First-principles data

| Crystal | Symmetry | Method | Remark | Result |
|---|---|---|---|---|
| rhombohedral NiFeInO4 | R3m | r2SCAN+U | - | ΔEf -1.5 eV per atom |
| monoclinic PtSn3O5 | Pc | r2SCAN+rVV10 | - | average volume per atom 14 Å3/atom |
| rhombohedral Ag4CoS3 | R-3 | r2SCAN+rVV10 | - | magnetic moment per atom 0.0 μB/atom |
| orthorhombic Nb7B2 | Pmma | DFT-r2SCAN | - | average volume per atom 15 Å3/atom |
| orthorhombic Mn2Ni(010) surface | Pnma | DFT-r2SCAN | - | E_surf 1.9 J m-2 |
| SrInRhO4 | Pmc21 | DFT-r2SCAN | - | ΔEf -1.9 eV per atom |
| tetragonal NaSmAu5Al6 | I4mm | DFT-r2SCAN | 4f moments left out | magnetic moment per atom 0.0 μB/atom |
| monoclinic ScZrMn3Co | Cm | DFT-r2SCAN | - | crystal density 6.47 g cm⁻³; energy relative to competing phases 40 meV/atom; cohesion energy 4.19 eV per atom; Fermi-level density of states 0.85 per eV per atom |